Computed values

DFT (PBEsol) predicts that Ca-doped, O-deficient tetragonal Hf0.5Zr0.5O2 (P42/nmc) with Ca on 6.25% of cation sites and compensating vacancies on 3.12% of O sites (lattice-matched to the polar phase's (111) plane under -2% biaxial strain, own minimum-energy orientation, cation disorder from a single Hf15Zr15Ca2O62 SQS) (remark: the same calculation in r2SCAN+rVV10 missed its lab check; the tetragonal cell is distorted, and is tetragonal only on average) has a direction-averaged clamped-strain static permittivity of 24.8, a static permittivity normal to the film at fixed strain, with its fourfold axis at about 55° to the film's normal of 27.4, a smallest principal value of εr^S (static) of 22.7, a middle principal static relative permittivity at fixed strain of 24.0 and a largest principal static dielectric constant at fixed strain of 27.7.
DFT-LDA predicts that monoclinic (P21/c) Hf0.5Zr0.5O2 with N on 1.56% of the anion sites and F on 1.56% of the anion sites (σ = 0, single SQS configuration, Hf16Zr16O62NF) has a direction-averaged clamped-strain static permittivity of 18.3, a smallest principal value of εr^S (static) of 15.1, a middle principal static relative permittivity at fixed strain of 19.1 and a largest principal static dielectric constant at fixed strain of 20.7.
r2SCAN+rVV10 predicts that monoclinic (P21/c) Hf0.5Zr0.5O2 with La on 12.5% of the cation sites and compensating vacancies on 3.12% of the O sites (clamped to the polar phase's (001) plane at +2% biaxial strain, in its own lowest orientation, one quasi-random Hf14Zr14La4O62 cell) (remark: not checked against measurements) has a direction-averaged clamped-strain static permittivity of 19.8, a clamped out-of-plane static permittivity, with the long and twofold axes both in the film plane of 22.1, a mean electronic dielectric constant of 4.64, a smallest principal value of εr^S (static) of 17.2, a middle principal static relative permittivity at fixed strain of 20.1 and a largest principal static dielectric constant at fixed strain of 22.1.
DFT (PBEsol) predicts that Mg-doped, O-deficient tetragonal Hf0.5Zr0.5O2 (P42/nmc) with Mg on 6.25% of cation sites and compensating vacancies on 3.12% of O sites (lattice-matched to the polar phase's (111) plane under 0% biaxial strain, own minimum-energy orientation, cation disorder from a single Hf15Zr15Mg2O62 SQS) (remark: the same calculation in r2SCAN+rVV10 missed its lab check; the tetragonal cell is distorted, and is tetragonal only on average) has a direction-averaged clamped-strain static permittivity of 34.4, a static permittivity normal to the film at fixed strain, with its fourfold axis at about 55° to the film's normal of 33.7, a smallest principal value of εr^S (static) of 21.9, a middle principal static relative permittivity at fixed strain of 35.9 and a largest principal static dielectric constant at fixed strain of 45.3.
DFT-LDA gives tetragonal (P42/nmc) ZrO2 (clamped to the polar phase's (011) plane at +3% biaxial strain, in its own lowest orientation) (remark: the same calculation in r2SCAN+rVV10 missed its lab check; the tetragonal cell is distorted, and is tetragonal only on average; linear only in small fields) a direction-averaged clamped-strain static permittivity of 32.2, an ε⊥ at constant strain (4-fold axis in-plane) of 33.0, a smallest principal value of εr^S (static) of 19.4, a middle principal static relative permittivity at fixed strain of 33.0 and a largest principal static dielectric constant at fixed strain of 44.1.
DFT (PBEsol) predicts that Er-doped polar orthorhombic HfO2 (Pca2₁) with Er on 6.25% of cation sites and charge-compensating vacancies on 1.56% of O sites ((001) thin film under +2% biaxial strain, one quasirandom Hf30Er2O63 supercell) (remark: not checked against measurements) has a direction-averaged clamped-strain static permittivity of 24.7, an out-of-plane static dielectric constant at fixed strain of 24.9, a mean electronic dielectric constant of 5.06, a static dielectric constant along the long a axis at fixed strain of 21.3, a constant-strain static dielectric constant, b-axis component of 27.9 and a static relative permittivity εr along the polar c-axis at constant strain of 24.9.
r2SCAN+rVV10 gives (Gd,Sc):HfO2, tetragonal P42/nmc, 6.25% Gd plus 6.25% Sc cation-site substitution with compensating vacancies on 3.12% of O sites (σ = 0, single SQS configuration, Hf28Gd2Sc2O62) (remark: this method missed its lab check; the tetragonal cell is distorted, and is tetragonal only on average) a direction-averaged clamped-strain static permittivity of 25.5, a smallest principal value of εr^S (static) of 21.6, a middle principal static relative permittivity at fixed strain of 25.7 and a largest principal static dielectric constant at fixed strain of 29.1.
DFT (PBEsol) gives Ca-doped, O-deficient tetragonal ZrO2 (P42/nmc) with Ca on 6.25% of cation sites and compensating vacancies on 3.12% of O sites (σ = 0, single SQS configuration, Zr30Ca2O62) (remark: the same calculation in r2SCAN+rVV10 missed its lab check; the tetragonal cell is distorted, and is tetragonal only on average; the cell is held, and may deform if free; functionals disagree widely) a direction-averaged clamped-strain static permittivity of 44.2, a smallest principal value of εr^S (static) of 27.7, a middle principal static relative permittivity at fixed strain of 40.9 and a largest principal static dielectric constant at fixed strain of 64.0.
hybrid DFT (HSE06) gives (La,Ce):HfO2, tetragonal P42/nmc, 12.5% La plus 6.25% Ce cation-site substitution with compensating vacancies on 3.12% of O sites (σ = 0, single SQS configuration, Hf26La4Ce2O62) (remark: the same calculation in r2SCAN+rVV10 missed its lab check; the tetragonal cell is distorted, and is tetragonal only on average; the cell is held, and may deform if free) a direction-averaged clamped-strain static permittivity of 25.9, a smallest principal value of εr^S (static) of 22.9, a middle principal static relative permittivity at fixed strain of 26.8 and a largest principal static dielectric constant at fixed strain of 28.0.
DFT-LDA gives Al/Mo co-substituted anatase TiO2 with 2 Al and 1 Mo on the Ti sublattice per 16 f.u. (lowest-energy configuration found, relaxed to zero stress, space group P-4m2, parent anatase axes with a ≤ b, single domain at 0 K and constant strain) (remark: the same calculation in r2SCAN+rVV10 missed its lab check) an average static dielectric constant of 35.6, a static dielectric constant ε0 in the a direction of 40.8, a b-axis static dielectric constant of 40.8 and a static dielectric constant along c of 25.2.
r2SCAN+rVV10 predicts that Co-doped polar orthorhombic ZrO2 (Pca2₁) with Co on 3.12% of cation sites and charge-compensating vacancies on 1.56% of O sites (σ = 0, single SQS configuration, Zr31CoO63) has a direction-averaged clamped-strain static permittivity of 25.0, a static dielectric constant along the long a axis at fixed strain of 21.3, a constant-strain static dielectric constant, b-axis component of 26.3 and a static relative permittivity εr along the polar c-axis at constant strain of 27.5.
r2SCAN+rVV10 predicts that polar orthorhombic (Pca2_1) HfO2, La on 6.25% of cation sites, Al on 6.25% of cation sites, compensating O vacancies on 3.12% of O sites (σ = 0, single SQS configuration, Hf28La2Al2O62) (remark: the polar phase is strongly distorted) has a direction-averaged clamped-strain static permittivity of 24.2, a static dielectric constant along the long a axis at fixed strain of 19.2, a constant-strain static dielectric constant, b-axis component of 24.2 and a static relative permittivity εr along the polar c-axis at constant strain of 29.4.
r2SCAN+rVV10 gives layer-doped t-HfO2 (P42/nmc, Al cation fraction 6.25%, adjacent cation planes parallel to the polar phase's ac plane filled in succession, charge compensated by vacancies on 1.56% of the O sublattice) (Hf30Al2O63 supercell, zero stress) (remark: this method missed its lab check; the cell is held, and may deform if free; linear only in small fields) a direction-averaged clamped-strain static permittivity of 40.3, a smallest principal value of εr^S (static) of 20.2, a middle principal static relative permittivity at fixed strain of 41.4 and a largest principal static dielectric constant at fixed strain of 59.4.
DFT (PBEsol) gives monoclinic P21/c HfO2 with 6.25% cation-site La doping and 1.56% of O sites vacant for charge compensation (lattice-matched to the polar phase's (001) plane under -3% biaxial strain, own minimum-energy orientation, cation disorder from a single Hf30La2O63 SQS) (remark: not checked against measurements) a direction-averaged clamped-strain static permittivity of 18.0, a static κ normal to the film at fixed strain, long axis out-of-plane, 2-fold axis in-plane of 16.0, a mean electronic dielectric constant of 5.02, a smallest principal value of εr^S (static) of 15.6, a middle principal static relative permittivity at fixed strain of 18.7 and a largest principal static dielectric constant at fixed strain of 19.7.
DFT (r2SCAN) predicts that Gd-doped, O-deficient tetragonal HfO2 (P42/nmc) with Gd on 12.5% of cation sites and compensating vacancies on 3.12% of O sites (lattice-matched to the polar phase's (001) plane under -2% biaxial strain, own minimum-energy orientation, cation disorder from a single Hf28Gd4O62 SQS) (remark: the same calculation in r2SCAN+rVV10 missed its lab check; the tetragonal cell is distorted, and is tetragonal only on average) has a direction-averaged clamped-strain static permittivity of 30.0, a mechanically clamped static dielectric constant in the film's thickness direction, with the fourfold axis in that direction of 27.9, a smallest principal value of εr^S (static) of 26.6, a middle principal static relative permittivity at fixed strain of 28.0 and a largest principal static dielectric constant at fixed strain of 35.3.
DFT (r2SCAN) predicts that monoclinic P21/c Hf0.5Zr0.5O2 with 6.25% cation-site Ni doping and 3.12% of O sites vacant for charge compensation (σ = 0, single SQS configuration, Hf15Zr15Ni2O62) has a direction-averaged clamped-strain static permittivity of 18.0, a smallest principal value of εr^S (static) of 15.2, a middle principal static relative permittivity at fixed strain of 18.9 and a largest principal static dielectric constant at fixed strain of 20.0.
DFT (PBEsol) gives layer-doped t-HfO2 (P42/nmc, Sr cation fraction 6.25%, adjacent cation planes parallel to the polar phase's ac plane filled in succession, charge compensated by vacancies on 3.12% of the O sublattice) (Hf30Sr2O62 supercell, zero stress) (remark: the same calculation in r2SCAN+rVV10 missed its lab check; the tetragonal cell is distorted, and is tetragonal only on average) a direction-averaged clamped-strain static permittivity of 31.4, a smallest principal value of εr^S (static) of 25.7, a middle principal static relative permittivity at fixed strain of 27.7 and a largest principal static dielectric constant at fixed strain of 41.0.
hybrid DFT (HSE06) gives Mn-doped, O-deficient tetragonal Hf0.5Zr0.5O2 (P42/nmc) with Mn on 9.38% of cation sites and compensating vacancies on 4.69% of O sites (σ = 0, single SQS configuration, Zr15Hf14Mn3O61) (remark: the same calculation in r2SCAN+rVV10 missed its lab check; the tetragonal cell is distorted, and is tetragonal only on average; linear only in small fields) a direction-averaged clamped-strain static permittivity of 32.0, a smallest principal value of εr^S (static) of 24.9, a middle principal static relative permittivity at fixed strain of 28.7 and a largest principal static dielectric constant at fixed strain of 42.4.
r2SCAN+rVV10 with PBEsol's Born charges and ε∞ gives Ruddlesden-Popper Ba3Zr2O7 ((001) film at -2% biaxial strain, space group Ccce, the ideal Ruddlesden-Popper cell's axes a ≤ b, single domain at 0 K and fixed strain) (remark: not checked against measurements) an average static dielectric constant of 29.8, a total (electronic + ionic) out-of-plane dielectric constant of 26.4, a static dielectric constant ε0 in the a direction of 31.6, a b-axis static dielectric constant of 31.6 and a static dielectric constant along c of 26.4.
DFT (PBEsol) gives Ca-doped, O-deficient tetragonal Hf0.5Zr0.5O2 (P42/nmc) with Ca on 3.12% of cation sites and compensating vacancies on 1.56% of O sites (lattice-matched to the polar phase's (001) plane under -2% biaxial strain, own minimum-energy orientation, cation disorder from a single Zr16Hf15CaO63 SQS) (remark: the same calculation in r2SCAN+rVV10 missed its lab check) a direction-averaged clamped-strain static permittivity of 56.8, a mechanically clamped static dielectric constant in the film's thickness direction, with the fourfold axis in that direction of 20.5, a smallest principal value of εr^S (static) of 20.3, a middle principal static relative permittivity at fixed strain of 58.0 and a largest principal static dielectric constant at fixed strain of 92.0.
DFT-LDA gives polar orthorhombic (Pca21) HfO2 with Ba on 3.12% of the cation sites and compensating vacancies on 1.56% of the O sites ((111) film at +3% biaxial strain, one quasi-random Hf31BaO63 cell) (remark: not checked against measurements) a direction-averaged clamped-strain static permittivity of 25.3, an out-of-plane static dielectric constant at fixed strain of 22.8, a mean electronic dielectric constant of 5.11, a static dielectric constant along the long a axis at fixed strain of 21.7, a constant-strain static dielectric constant, b-axis component of 27.1 and a static relative permittivity εr along the polar c-axis at constant strain of 27.0.
DFT (r2SCAN) predicts that polar orthorhombic (Pca21) Hf0.5Zr0.5O2 with Y on 3.12% of the cation sites, Sc on 3.12% of the cation sites and compensating vacancies on 1.56% of the O sites (stress-free, one quasi-random Hf15Zr15YScO63 cell) has a direction-averaged clamped-strain static permittivity of 23.3, a static dielectric constant along the long a axis at fixed strain of 20.3, a constant-strain static dielectric constant, b-axis component of 24.8 and a static relative permittivity εr along the polar c-axis at constant strain of 24.9.
hybrid DFT (HSE06) gives tetragonal (P42/nmc) HfO2 co-doped with 6.25 at.% In and 6.25 at.% Nb (cation basis) (σ = 0, single SQS configuration, Hf28In2Nb2O64) (remark: the same calculation in r2SCAN+rVV10 missed its lab check; the tetragonal cell is distorted, and is tetragonal only on average) a direction-averaged clamped-strain static permittivity of 35.7, a smallest principal value of εr^S (static) of 17.8, a middle principal static relative permittivity at fixed strain of 39.9 and a largest principal static dielectric constant at fixed strain of 49.3.
DFT-LDA predicts that anatase TiO2 with 1 Lu for Ti and 1 Ta for Ti in 8 formula units (lowest arrangement found, stress-free, space group P-4, the ideal anatase cell's axes a ≤ b, single domain at 0 K and fixed strain) (remark: the same calculation in r2SCAN+rVV10 missed its lab check; a very soft mode makes the permittivity uncertain along one axis; functionals disagree over twofold along one direction; functionals disagree on whether it's polar) has an average static dielectric constant of 168, a static dielectric constant ε0 in the a direction of 241, a b-axis static dielectric constant of 241 and a static dielectric constant along c of 20.2.
DFT-LDA gives Gd-doped polar orthorhombic Hf0.5Zr0.5O2 (Pca2₁) with Gd on 6.25% of cation sites and charge-compensating vacancies on 1.56% of O sites ((001) thin film under -1% biaxial strain, one quasirandom Hf15Zr15Gd2O63 supercell) (remark: not checked against measurements) a direction-averaged clamped-strain static permittivity of 22.4, an out-of-plane static dielectric constant at fixed strain of 24.3, a mean electronic dielectric constant of 5.27, a static dielectric constant along the long a axis at fixed strain of 19.4, a constant-strain static dielectric constant, b-axis component of 23.6 and a static relative permittivity εr along the polar c-axis at constant strain of 24.3.
hybrid DFT (HSE06) gives tetragonal (P42/nmc) ZrO2 with Sr on 6.25% of the cation sites and compensating vacancies on 3.12% of the O sites (stress-free, one quasi-random Zr30Sr2O62 cell) (remark: the same calculation in r2SCAN+rVV10 missed its lab check; functionals disagree widely) a direction-averaged clamped-strain static permittivity of 83.0, a smallest principal value of εr^S (static) of 25.0, a middle principal static relative permittivity at fixed strain of 53.7 and a largest principal static dielectric constant at fixed strain of 170.2.
DFT-LDA predicts that RP-phase Ca2ZrO4 ((001) film at -2% biaxial strain, space group Pbca, the ideal Ruddlesden-Popper cell's axes a ≤ b, single domain at 0 K and fixed strain) (remark: not checked against measurements) has an average static dielectric constant of 20.7, a total (electronic + ionic) out-of-plane dielectric constant of 16.5, a static dielectric constant ε0 in the a direction of 22.8, a b-axis static dielectric constant of 22.8 and a static dielectric constant along c of 16.5.
DFT-LDA gives (La,Sc):HfO2, tetragonal P42/nmc, 3.12% La plus 3.12% Sc cation-site substitution with compensating vacancies on 1.56% of O sites (σ = 0, single SQS configuration, Hf30LaScO63) (remark: the same calculation in r2SCAN+rVV10 missed its lab check; the tetragonal cell is distorted, and is tetragonal only on average) a direction-averaged clamped-strain static permittivity of 28.5, a smallest principal value of εr^S (static) of 23.1, a middle principal static relative permittivity at fixed strain of 29.4 and a largest principal static dielectric constant at fixed strain of 33.0.
DFT-LDA predicts that tetragonal (P42/nmc) Hf0.5Zr0.5O2 with Yb on 18.8% of the cation sites and compensating vacancies on 4.69% of the O sites (stress-free, one quasi-random Hf13Zr13Yb6O61 cell) (remark: the same calculation in r2SCAN+rVV10 missed its lab check; nearer to cubic than to tetragonal) has a direction-averaged clamped-strain static permittivity of 30.5, a smallest principal value of εr^S (static) of 27.7, a middle principal static relative permittivity at fixed strain of 28.3 and a largest principal static dielectric constant at fixed strain of 35.4.
DFT (PBEsol) gives Cd-doped, O-deficient tetragonal ZrO2 (P42/nmc) with Cd on 3.12% of cation sites and compensating vacancies on 1.56% of O sites (σ = 0, single SQS configuration, Zr31CdO63) (remark: the same calculation in r2SCAN+rVV10 missed its lab check) a direction-averaged clamped-strain static permittivity of 50.2, a smallest principal value of εr^S (static) of 20.8, a middle principal static relative permittivity at fixed strain of 63.9 and a largest principal static dielectric constant at fixed strain of 65.9.
DFT-LDA predicts that Er-doped polar orthorhombic ZrO2 (Pca2₁) with Er on 12.5% of cation sites and charge-compensating vacancies on 3.12% of O sites (σ = 0, single SQS configuration, Zr28Er4O62) (remark: a more distorted form of the stress-free polar phase is lower) has a direction-averaged clamped-strain static permittivity of 26.3, a static dielectric constant along the long a axis at fixed strain of 20.5, a constant-strain static dielectric constant, b-axis component of 25.2 and a static relative permittivity εr along the polar c-axis at constant strain of 33.3.
r2SCAN+rVV10 with PBEsol's Born charges and ε∞ predicts that TiO2 in the rutile structure with Zr occupying 6 of the Ti sites in 8 formula units (single SQS, relaxed to zero stress, space group Cm, ideal rutile axes a ≤ b, single domain, 0 K, constant strain) (remark: this method missed its lab check; the cell is polar, so this may be a frozen ferroelectric's response; undoped rutile TiO2 comes out much too soft) has an average static dielectric constant of 46.4, a static dielectric constant ε0 in the a direction of 47.1, a b-axis static dielectric constant of 47.1 and a static dielectric constant along c of 44.9.